First-principles data

NaFeP (P4/nmm), (101) facet, film thickness 6.5 Å by PBEsol -> mean nearest-neighbour distance 2.379 angstrom, film thickness (nucleus to nucleus) 5.721 angstrom, smallest interatomic separation 2.138 angstrom
Ba2IrO3 (Immm), (100) facet, film thickness 7.7 Å by r2SCAN -> mean nearest-neighbour distance 2.195 angstrom, film thickness (nucleus to nucleus) 6.923 angstrom, smallest interatomic separation 1.780 angstrom
Si2CGe (Fmm2), (100) surface, 5.2 Å film by r2SCAN -> mean nearest-neighbour distance 1.899 angstrom, film thickness (nucleus to nucleus) 4.101 angstrom, smallest interatomic separation 1.789 angstrom
CaLa2ThN4 (I4/mmm), (100) surface, 7.7 Å film by HSE06 -> mean nearest-neighbour distance 2.445 angstrom, film thickness (nucleus to nucleus) 5.152 angstrom, smallest interatomic separation 2.378 angstrom
CoPt2Ni2Si4, (11-20) film, about 8 Å thick, with Ru for the outermost Co by PBEsol -> mean nearest-neighbour distance 2.289 angstrom, distance between the outermost atomic planes 6.302 angstrom, d_NN between a substituted site and the rest of the film 2.309 angstrom
Sc4InBiN2 (P-6m2), (11-20) surface, 4.9 Å film by r2SCAN -> mean nearest-neighbour distance 2.337 angstrom, film thickness (nucleus to nucleus) 4.372 angstrom, smallest interatomic separation 2.034 angstrom
ScPt2Zn (P4/mmm), (110) surface, 4.7 Å film by r2SCAN -> mean nearest-neighbour distance 2.633 angstrom, film thickness (nucleus to nucleus) 2.423 angstrom, smallest interatomic separation 2.617 angstrom
MnS5F (P1), nanosheet, layer count 2 by rVV10 -> mean nearest-neighbour distance 2.051 angstrom, distance between the outermost atomic planes 12.27 angstrom, mean interlayer distance 7.351 angstrom
Y3IrAu2In3 (P-62m), (10-10) facet, film thickness 13.2 Å by r2SCAN -> mean nearest-neighbour distance 2.847 angstrom, film thickness (nucleus to nucleus) 11.50 angstrom, smallest interatomic separation 2.732 angstrom
fcc Ir (Fm-3m), (311) facet, film thickness 10.4 Å by r2SCAN -> mean nearest-neighbour distance 2.632 angstrom, film thickness (nucleus to nucleus) 8.930 angstrom, smallest interatomic separation 2.602 angstrom
Co3Cu2Al2 (R3m), (11-20) facet, film thickness 3.9 Å by r2SCAN -> mean nearest-neighbour distance 2.375 angstrom, film thickness (nucleus to nucleus) 3.023 angstrom, smallest interatomic separation 2.170 angstrom
MnIr2Ni6 (P-1), (010) facet, film thickness 8.5 Å by r2SCAN (remark: not the ground state) -> mean nearest-neighbour distance 2.443 angstrom, film thickness (nucleus to nucleus) 7.676 angstrom, smallest interatomic separation 2.397 angstrom
CrIr5 (P4/mmm), (110) facet, film thickness 3.8 Å by r2SCAN -> mean nearest-neighbour distance 2.485 angstrom, film thickness (nucleus to nucleus) 1.774 angstrom, smallest interatomic separation 2.383 angstrom
ThNCl (P4/nmm), (101) surface, 10.5 Å film by HSE06 -> mean nearest-neighbour distance 2.525 angstrom, film thickness (nucleus to nucleus) 11.94 angstrom, smallest interatomic separation 2.219 angstrom
orthorhombic NiSi (Pnma), (001) facet, film thickness 11.0 Å by r2SCAN -> mean nearest-neighbour distance 2.260 angstrom, film thickness (nucleus to nucleus) 9.704 angstrom, smallest interatomic separation 2.232 angstrom
ScPb2BiO6 (P21/c), (010) surface, 5.8 Å film by HSE06 -> mean nearest-neighbour distance 2.068 angstrom, film thickness (nucleus to nucleus) 5.496 angstrom, smallest interatomic separation 1.978 angstrom
UCuAs2 (P4/nmm), (100) surface, 7.8 Å film by PBEsol -> mean nearest-neighbour distance 2.592 angstrom, film thickness (nucleus to nucleus) 6.196 angstrom, smallest interatomic separation 2.350 angstrom
BaMgSi (Pnma), (010) facet, film thickness 11.9 Å by PBEsol -> mean nearest-neighbour distance 2.912 angstrom, film thickness (nucleus to nucleus) 9.671 angstrom, smallest interatomic separation 2.685 angstrom
CaZn3Ga (I4mm), (100) facet, film thickness 6.3 Å by r2SCAN -> mean nearest-neighbour distance 2.603 angstrom, film thickness (nucleus to nucleus) 4.742 angstrom, smallest interatomic separation 2.418 angstrom
HfZrAg (P4/nmm), (100) surface, 6.2 Å film by r2SCAN -> mean nearest-neighbour distance 2.949 angstrom, film thickness (nucleus to nucleus) 4.543 angstrom, smallest interatomic separation 2.860 angstrom
InGa4Bi (P6/mmm), (11-20) facet, film thickness 9.5 Å by PBEsol -> mean nearest-neighbour distance 2.849 angstrom, film thickness (nucleus to nucleus) 7.435 angstrom, smallest interatomic separation 2.691 angstrom
CaPdAuAg (I-4m2), (100) facet, film thickness 8.3 Å by r2SCAN -> mean nearest-neighbour distance 2.847 angstrom, film thickness (nucleus to nucleus) 6.777 angstrom, smallest interatomic separation 2.751 angstrom
ordered Hg0.4Zn0.6S0.8Se0.2 (I-4m2), (100) facet, film thickness 3.9 Å by HSE06 -> mean nearest-neighbour distance 2.323 angstrom, film thickness (nucleus to nucleus) 2.604 angstrom, smallest interatomic separation 2.255 angstrom
LiAg3Ru2O6 (C2/m), (010) facet, film thickness 13.3 Å by r2SCAN -> mean nearest-neighbour distance 1.981 angstrom, film thickness (nucleus to nucleus) 13.29 angstrom, smallest interatomic separation 1.770 angstrom
ordered Mg0.25Cd0.75S0.75Se0.25 (P3m1), (11-20) facet, film thickness 4.1 Å by HSE06 -> mean nearest-neighbour distance 2.445 angstrom, film thickness (nucleus to nucleus) 2.746 angstrom, smallest interatomic separation 2.366 angstrom
Au3Ag2In4 (P3m1), (11-20) facet, film thickness 9.0 Å by r2SCAN -> mean nearest-neighbour distance 2.764 angstrom, film thickness (nucleus to nucleus) 7.379 angstrom, smallest interatomic separation 2.721 angstrom
Nb5Mo4Ru (P4/mmm), (110) facet, film thickness 4.5 Å by r2SCAN -> mean nearest-neighbour distance 2.588 angstrom, film thickness (nucleus to nucleus) 2.153 angstrom, smallest interatomic separation 2.542 angstrom
ordered GaP0.5Sb0.5 (C2/m), (010) facet, film thickness 5.5 Å by PBEsol -> mean nearest-neighbour distance 2.540 angstrom, film thickness (nucleus to nucleus) 3.833 angstrom, smallest interatomic separation 2.403 angstrom
V9Cu (Cmmm), (010) surface, 4.0 Å film by r2SCAN -> mean nearest-neighbour distance 2.336 angstrom, film thickness (nucleus to nucleus) 1.880 angstrom, smallest interatomic separation 2.289 angstrom
ordered In0.25Ga0.25Al0.5P (I-42m), (100) facet, film thickness 8.4 Å by HSE06 -> mean nearest-neighbour distance 2.378 angstrom, film thickness (nucleus to nucleus) 8.056 angstrom, smallest interatomic separation 2.268 angstrom
AgSnMnTe3, (001) thin film, thickness: approx. 9 Å, indexing: ordered cell, substitution: S for outermost Te by PBEsol -> mean nearest-neighbour distance 2.678 angstrom, distance between the outermost atomic planes 7.088 angstrom, d_NN between a substituted site and the rest of the film 2.497 angstrom
MgY2Ga2 (P4/mbm), (100) facet, film thickness 11.0 Å by r2SCAN -> mean nearest-neighbour distance 2.819 angstrom, film thickness (nucleus to nucleus) 9.741 angstrom, smallest interatomic separation 2.591 angstrom